Calculations on B-alpha caesium tin iodide with r2SCAN yield a directionally averaged hole effective mass (harmonic mean) of 0.046 m_0. Calculations on tetragonal Ba2 O6 Pb1 Ti1 [P4mm, tetragonal] with PBE (remark: doubtful) yield a directionally averaged hole effective mass (harmonic mean) of 1.262 m_0. With TASK, we obtain for tetragonal As3 Ga4 P1 [I-42m, tetragonal] (-4.5% biaxial strain in the (001) plane, other dimensions held) a directionally averaged hole effective mass (harmonic mean) of 0.192 m_0. With r2SCAN, we obtain for hexagonal Al1 Ga1 O6 Sc2 [P-6m2, hexagonal] (-2.25% uniaxial strain along [1-100], other dimensions held) a directionally averaged hole effective mass (harmonic mean) of 1.206 m_0, a ΔE vs. the undeformed cell of 5.739 meV atom⁻¹ and a uniaxial stress (tension positive) of -7.772 GPa. With PBEsol+D3, we obtain for orthorhombic Al1 Ga3 P4 [Amm2, orthorhombic] (+2% biaxial strain in the (001) plane) a directionally averaged hole effective mass (harmonic mean) of 0.215 m_0. Calculations on orthorhombic Ba1 Ca1 Hf2 O6 [Amm2, orthorhombic] (on the lattice of CaPbHf2O6) with PBE (remark: doubtful) yield a directionally averaged hole effective mass (harmonic mean) of 1.391 m_0. With r2SCAN+rVV10, we obtain for triclinic Cl5 Re2 S4 [P1, triclinic] (remark: doubtful) a directionally averaged hole effective mass (harmonic mean) of 5.458 m_0. With r2SCAN, we obtain for orthorhombic Ba2 Nb1 O6 Sc1 [Pmm2, orthorhombic] (+2.4% biaxial strain in the (010) plane) (remark: doubtful) a directionally averaged hole effective mass (harmonic mean) of 1.760 m_0. With GLLB-SC, we obtain for tetragonal N8 Si1 Ti5 [I-4, tetragonal] (remark: doubtful) a directionally averaged hole effective mass (harmonic mean) of 1.678 m_0. With LDA+U, we obtain for rhombohedral Ba3 Mn1 O8 V1 [R3m, rhombohedral] a directionally averaged hole effective mass (harmonic mean) of 3.457 m_0 and a maximum local spin moment of 1.823 Bohr magnetons. Calculations on trigonal B1 In5 N6 [P31m, trigonal] with r2SCAN yield a directionally averaged hole effective mass (harmonic mean) of 0.183 m_0. With PBEsol, we obtain for orthorhombic lanthanum aluminium oxide [Imma, orthorhombic] (-3% biaxial strain in the (001) plane) (remark: doubtful) a directionally averaged hole effective mass (harmonic mean) of 0.947 m_0. With PBEsol, we obtain for monoclinic Ge1 N8 Si5 [Cc, monoclinic] (+2% biaxial strain in the (001) plane) (remark: doubtful) a directionally averaged hole effective mass (harmonic mean) of 1.300 m_0. With r2SCAN, we obtain for trigonal Ge1 Hf1 O8 Si2 [P3m1, trigonal] (at 4.5 GPa) a directionally averaged hole effective mass (harmonic mean) of 1.711 m_0. Calculations on NaAgCl2 [P3m1] with rSCAN yield a directionally averaged hole effective mass (harmonic mean) of 1.544 m_0. Calculations on orthorhombic Mg1 Se1 Sn1 Te1 [Ima2, orthorhombic] with r2SCAN yield a directionally averaged hole effective mass (harmonic mean) of 0.274 m_0. Calculations on Ni3TeO6 [R3] with PBEsol (remark: doubtful: the gap is so narrow that the bands may be inverted) yield a directionally averaged hole effective mass (harmonic mean) of 2.578 m_0. With LDA, we obtain for BaPbZr2O6 [Amm2] a directionally averaged hole effective mass (harmonic mean) of 1.605 m_0. With LDA, we obtain for rhombohedral Li2 Mg1 O6 Si2 [R-3, rhombohedral] a directionally averaged hole effective mass (harmonic mean) of 2.646 m_0. With PBEsol, we obtain for monoclinic Ge7 S2 Se6 Sn1 [Pm, monoclinic] (+1.6% biaxial strain in the (001) plane, other dimensions held) a directionally averaged hole effective mass (harmonic mean) of 0.590 m_0. Calculations on monoclinic Cd5 S1 Se5 Zn1 [Cm, monoclinic] with r2SCAN yield a directionally averaged hole effective mass (harmonic mean) of 0.277 m_0. With r2SCAN+D3(BJ)-ATM, we obtain for tetragonal Al2 As3 Ga2 P1 [P-4m2, tetragonal] (+1% biaxial strain in the (001) plane, other dimensions held) a directionally averaged hole effective mass (harmonic mean) of 0.215 m_0. Calculations on tetragonal O6 Sn2 Ti1 Zr1 [P4mm, tetragonal] with rSCAN yield a directionally averaged hole effective mass (harmonic mean) of 0.515 m_0. Calculations on rhombohedral Al1 Bi1 O6 Sc2 [R3, rhombohedral] with PBE yield a directionally averaged hole effective mass (harmonic mean) of 2.042 m_0.